DFT results

DFT-r2SCAN run on Al4PAs2Sb [R3m, #160], uniaxially strained by +1% along [0001] finished: strain energy = 0.996 meV/atom, uniaxial stress (tension positive) = 1.340 GPa
DFT-PBEsol run on Li3Al2 [R-3m, #166] finished: average DOS within approximately ±0.2 eV of the Fermi level = 0.194 states/eV per atom
DFT-PBEsol run on L10 NiPt [P4/mmm, #123] finished: B0 = 249 GPa
DFT-PBE run on Pb6S3SeTe2 [P2/m], +3% biaxial strain in the (001) plane finished: volume per atom = 31.2 Å^3/atom
PBE+D3(BJ) run on VSnS2Se2 [P3m1, #156] finished: magnetic moment per atom = 0.17 μB per atom
PET-OMat-S (machine-learned potential) run on Ta3Li [Pm-3n, #223] finished: volume per atom = 17.2 Å^3/atom
DFT-PBE run on TiO2 [P6222] finished: density = 2.192 g/cc, a-axis lattice constant = 5.756 Å, lattice parameter c = 6.324 Å; vs observed: TiO2 (rutile, P42/mnm): density 4260 kg/m³, or 4.26 g/cm³ (298 K)
PBE+U run on AgFeF4 [Cmmm], -1% uniaxial strain along [100] finished: magnetic moment per atom = 0.00 μB per atom